Simulation summary

formula	symmetry	case	method	remark	result
monoclinic arsenic(III) selenide	-	Ar interstitial	DFT-HSE06	the carriers may be the host's own; a lower state may be missing; the guest may have taken a host atom's site; this method missed its lab check	most positive stable charge 2 e
HfZrO4	P-1	Sc on Zr's site, an ordered alloy	DD-RSH-CAM	a further charge may be stable; this method missed its lab check	most positive stable charge 2 e; lowest stable charge state -1 e
orthorhombic antimony(III) selenide	-	Si atom occupying a Se lattice site, Wyckoff position 4c, coordinated by 3 Sb at an average distance of 2.87 Å	r²SCAN+rVV10 with HSE06 band edges	a further charge may be stable	most positive stable charge 4 e; lowest stable charge state -2 e
luzonite Ga3AlAs4	-	N interstitial, atomically ordered alloy	DD-RSH-CAM	a lower state may be missing; this method missed its lab check	most positive stable charge 1 e; lowest stable charge state -1 e
rhombohedral bismuth triselenide	-	P atom occupying a Se lattice site, Wyckoff position 6c, coordinated by 3 Bi at an average distance of 2.85 Å	DFT-HSE06	a further charge may be stable; a charge may not be stable; this method missed its lab check	most positive stable charge 5 e; lowest stable charge state -1 e
YAl3N4	Cm	vanadium (V, which isn't a vacancy) on Y's site, an ordered alloy	r²SCAN with HSE06 band edges	this method missed its lab check	most positive stable charge 2 e; lowest stable charge state 0.00 e
BiSbTe3	P2/m	Nb on Bi's site, an ordered alloy	DFT-HSE06	a charge may not be stable; this method missed its lab check	most positive stable charge 2 e; lowest stable charge state -1 e
MgZnO2	Pmc21, no. 26	Re atom occupying a Zn lattice site, atomically ordered alloy	r²SCAN with HSE06 band edges	a charge may not be stable	most positive stable charge 4 e
ZnInGaO4 (indium gallium zinc oxide)	R3m, no. 160	Co interstitial	r²SCAN with HSE06 band edges	a lower state may be missing; a further charge may be stable; a charge may not be stable; the carriers may be the host's own; the guest may have taken a host atom's site	most positive stable charge 4 e
Al4Sb3As	P-43m	Fe on Al's site, an ordered alloy	DD-RSH-CAM	this method missed its lab check	most positive stable charge 0.00 e; lowest stable charge state -1 e
Zn4SeS3	P-43m, no. 215	Mo interstitial, atomically ordered alloy	DFT-HSE06	a lower state may be missing; this method missed its lab check	most positive stable charge 3 e; lowest stable charge state 0.00 e
ferroelectric LiNbO3	R3c	Y on Nb's site	r²SCAN with HSE06 band edges	a further charge may be stable	most positive stable charge 0.00 e
MgZn7Se8	F-43m, no. 216	Er atom occupying a Zn lattice site, ordered alloy, Wyckoff position 4b, coordinated by 4 Se at an average distance of 2.47 Å	DD-RSH-CAM	this method missed its lab check	most positive stable charge 1 e; lowest stable charge state 0.00 e
alpha-molybdenum ditelluride	-	B atom occupying a Mo lattice site	r²SCAN+rVV10 with HSE06 band edges	a charge may not be stable; this method missed its lab check	most positive stable charge 1 e
Ge4Se3S	P-1	interstitial Ag, an ordered alloy	DD-RSH-CAM	a lower state may be missing; this method missed its lab check	most positive stable charge 1 e; lowest stable charge state -1 e
ferroelectric lithium tantalate	R3c, no. 161	Be atom occupying a Li lattice site	DFT-HSE06	a lower state may be missing; a further charge may be stable; this method missed its lab check	most positive stable charge 1 e; lowest stable charge state 0.00 e
alpha-germanium monoselenide	Pnma, no. 62	Sb atom occupying a Se lattice site	DD-RSH-CAM	a charge may not be stable; this method missed its lab check	most positive stable charge 1 e
Al7BN8	Cm, no. 8	Gd atom occupying an Al lattice site, ordered alloy, Wyckoff position 4b, coordinated by 4 N at an average distance of 1.90 Å	r²SCAN with HSE06 band edges	a further charge may be stable	most positive stable charge 2 e
rhombohedral lanthanum aluminum oxide	-	Pt atom occupying a La lattice site	DD-RSH-CAM	a further charge may be stable	most positive stable charge 3 e; lowest stable charge state -3 e
HfO2	P42/nmc	In on Hf's site	DD-RSH-CAM	a further charge may be stable; this method missed its lab check	most positive stable charge 1 e; lowest stable charge state -3 e
Al2SbAs	P-4m2	S on Sb's site, an ordered alloy	r²SCAN+rVV10 with HSE06 band edges	this method missed its lab check	most positive stable charge 1 e; lowest stable charge state 0.00 e
MgZnSe2	P-4m2, no. 115	Sb atom occupying a Zn lattice site, atomically ordered alloy	DFT-HSE06	a charge may not be stable	most positive stable charge 3 e
GaAl7N8	Cm	Ca on Al's site, an ordered alloy, on the 2a site with 4 N neighbours at a mean 1.90 Å	DFT-HSE06	a lower state may be missing; a further charge may be stable; not checked against measurements	most positive stable charge 1 e; lowest stable charge state -1 e
YAG (Y3Al5O12)	Ia-3d	vanadium (V, which isn't a vacancy) on Y's site	DFT-HSE06	this method missed its lab check	most positive stable charge 2 e; lowest stable charge state -1 e